DFT results

Calculations on the (10-10) surface of BaCu2Al in R-3m (6.2 Å film) with HSEsol yield a work function of 3.01 eV.
With optB88-vdW, we obtain for the (100) surface plane of Pt$_{8}$Sn in No. 139 (8.4-Å-thick slab) a work function of 5.50 eV.
With HSE06 hybrid DFT, we obtain for the (001) surface plane of WMo$_{4}$Ge$_{10}$ in No. 69 (11.7-Å-thick slab) a work function of 4.20 eV.
With HSE06 hybrid DFT, we obtain for a freestanding sheet of tantalum carbosulfide a work function of 5.51 eV.
With DFT (PBEsol), we obtain for a slab model of the (010) surface of Ag$_{2}$SnSe$_{3}$ (~13 Å thick ({110} of the parent cubic lattice)) a work function of 4.97 eV.
Calculations on the (110) surface plane of AuAg$_{8}$ in No. 139 (12.2-Å-thick slab) with r²SCAN+SOC yield a work function of 4.23 eV.
With DFT-LDA, we obtain for the (110) surface plane of Ti$_{2}$ZnAl in No. 123 (5.9-Å-thick slab) a work function of 3.55 eV.
Calculations on the (111) surface of La2NiGa6 in Fm-3m (15.3 Å film) with BEEF-vdW yield a work function of 4.04 eV.